First-principles data

PBEsol run on TaNbCo6 [Fm-3m] finished: heat of formation = -0.21 eV/atom
PBE run on In4GaAl2Sb7 [R3m] finished: heat of formation = -0.12 eV/atom
PBE run on silicon(IV) selenide [P6222] finished: heat of formation = -0.20 eV/atom [expt.: SiSe2 (phase not stated): formation enthalpy -177.6 kJ/mol (single crystal, 298.15 K, fluorine combustion calorimetry)]
MACE-MPA-0 (machine-learned potential) run on In2O3 [Pnma] finished: heat of formation = -1.53 eV/atom [expt.: In2O3 (Ia-3): formation enthalpy -920 kJ/mol (298 K)]
PBE run on CrFeCuGa [P4mm] finished: heat of formation = 0.15 eV/atom
PBEsol run on Ta2Nb2AsP3 [C2] finished: heat of formation = -0.96 eV/atom
PBE run on Li2HfMoO6 [R3] (remark: doubtful: it includes the strain energy of another functional's geometry) finished: heat of formation = -2.43 eV/atom
PBE run on CSi2O6 [C222] finished: heat of formation = -2.08 eV/atom